We ran PET-MAD-S 1.6 (machine-learned potential) on neutral V_Ga (next to 4 P) in As1 Ga4 N1 P2 (No. 25) (vs. pure elements, 32 atoms/cell) and found that its E_form is 4.19 eV. We ran r2SCAN meta-GGA on a neutral O interstitial in La5Ru2Sn (Fmmm) (32-atom cell, from the pure elements) (remark: doubtful: it includes the strain energy of another functional's geometry) and found that its E_form is -5.60 eV. When neutral C_i in C1 Ge2 Sn1 (No. 187) (vs. pure elements, 32 atoms/cell) is calculated with MACE-MPA-0 (machine-learned potential), the E_form is 1.67 eV. We ran DFT-LDA on neutral V_Pd in Al1 Au3 Pd1 (No. 12) (vs. pure elements, 30 atoms/cell) (remark: doubtful: it includes the strain energy of another functional's geometry) and found that its E_form is 1.88 eV. When neutral V_Si (site 1 of 2) in Ge11 Si2 Sn1 (No. 8) (vs. pure elements, 42 atoms/cell) is calculated with r2SCAN meta-GGA (remark: doubtful), the E_form is 2.50 eV. When neutral F_i in sodium hexafluorostannate (Na2SnF6) (No. 136) (vs. pure elements, 36 atoms/cell) is calculated with DFT (PBEsol), the E_form is 0.84 eV. We ran r2SCAN meta-GGA on neutral V_Al in Al1 As1 Ga1 N1 (No. 17) (vs. pure elements, 32 atoms/cell) and found that its E_form is 2.63 eV. We ran PET-MAD-S 1.6 (machine-learned potential) on a neutral Sb-on-As antisite (site 4 of 5) in In3Al4As5Sb2 (Cm) (42-atom cell, from the pure elements) and found that its E_form is 0.57 eV. When neutral V_Al (site 3 of 3) in Al4 Ba2 Ga3 Mg1 (No. 115) (vs. pure elements, 30 atoms/cell) is calculated with r2SCAN meta-GGA, the E_form is 0.62 eV. We ran TM on a neutral C-on-Ge antisite in Sn2Si4C5Ge (P2) (48-atom cell, from the pure elements) (remark: doubtful: it includes the strain energy of another functional's geometry) and found that its E_form is -1.55 eV. We ran HSE06 hybrid DFT on neutral V_N (site 2 of 3) in Mg3 Mo1 N4 (No. 12) (vs. pure elements, 48 atoms/cell) (remark: doubtful: it includes the strain energy of another functional's geometry) and found that its E_form is 2.91 eV. We ran MACE-MPA-0 (machine-learned potential) on neutral V_Sr in Cu3 O4 Sr1 (No. 65) (vs. pure elements, 32 atoms/cell) and found that its E_form is 5.88 eV. We ran r2SCAN meta-GGA on neutral V_In in Ga2 In2 P1 Sb3 (No. 166) (vs. pure elements, 32 atoms/cell) (remark: doubtful) and found that its E_form is 1.13 eV. We ran DFT (PBEsol) on neutral V_S (site 5 of 7) in Mg1 S7 Te1 Zn7 (No. 1) (vs. pure elements, 32 atoms/cell) and found that its E_form is 3.45 eV. When neutral Cu_i in Cr1 Cu1 S3 Sr1 (No. 11) (vs. pure elements, 24 atoms/cell) is calculated with HSE06 hybrid DFT (remark: doubtful: it includes the strain energy of another functional's geometry), the E_form is 1.29 eV. When neutral V_Mo in Ir3 Mo2 Pt1 W2 (No. 25) (vs. pure elements, 32 atoms/cell) is calculated with PET-OMAD-S (machine-learned potential), the E_form is 2.71 eV.